r2SCAN predicts that molybdenum trioxide in Cmcm, no. 63 has a first-order pressure coefficient of the electronic gap of -55.4 meV/GPa, a computed derivative of the band gap with respect to ln V of 5.18 eV, a computed dE_g^dir/d ln V of 5.51 eV and a bulk modulus −V(∂P/∂V) of 93.4 GPa.
r2SCAN gives CeHf3O8 in P1, no. 1 an average Bader charge of Ce of 2.42 e, an average Bader charge of Hf of 2.73 e and an average Bader charge of O of -1.33 e.
r2SCAN gives clinocervantite (antimony tetroxide) a hole band mass in a direction inclined at 36° to [100] of 0.82 m0, an effective mass of holes at 36° to the ab-plane normal of 4.3 m0 and a b-axis hole effective mass of 6.3 m0.
r2SCAN gives Na2Al2SnO6 in P-31m, no. 162 a computed min. direct gap of 4.81 eV and a computed energy gap including spin-orbit interaction of 4.60 eV.
r2SCAN+rVV10 predicts that Y6Ir2Te3Se in C2/m, no. 12 has a mean atomic volume of 26.7 Å^3/atom.
r2SCAN+rVV10 gives C20H32CoN6O12 in P-1, no. 2 an average Bader volume of N of 9.6 Å³, an average Bader volume of H of 5.0 Å³, an average Bader volume of Co of 9.2 Å³, an average Bader volume of C of 9.9 Å³ and an average Bader volume of O of 16.9 Å³.
r2SCAN gives cubic BaOsO3 a Ba 5d PDOS at EF (states/eV/Ba atom) of 0.028, an Os 5d PDOS at EF (states/eV/Os atom) of 0.64 and an O 2p PDOS at EF (states/eV/O atom) of 0.11.
r2SCAN predicts that La2Pt4P3 in I-4m2, no. 119 has a bulk modulus B0 of 150 GPa.
r2SCAN predicts that SrYPt2As2 in P63/mmc, no. 194 has a hyperbolic spectral bandwidth Δ(ħω) of 0.22 eV and a mean ε2 over 800–2500 nm (interband only, no Drude term) of 18.
r2SCAN predicts that LaAuZn2Ge in I4mm, no. 107 has a density of states at the Fermi energy including spin-orbit interaction of 0.40 per eV per atom.
r2SCAN gives La2ZnIn3 in Fmmm, no. 69 an occupation n_5s per In atom of 1.1, a mean energy of the filled indium 5s states measured from the Fermi level of -5.85 eV, an occupation n_5p per In atom of 2.3 and a mean energy of the filled indium 5p states measured from the Fermi level of -2.09 eV.
r2SCAN predicts that YZnGa2Al in I-4m2, no. 119 (remark: metallic, and in good metals electrons carry most of the heat) has a K/G of 2.21, a longitudinal sound velocity of 4.86 km/s, a transverse elastic wave velocity vt of 2.59 km/s, an average elastic wave velocity vm of 2.89 km/s, a Debye temperature TD of 326 K and an amorphous limit of the lattice thermal conductivity of 0.80 W/mK.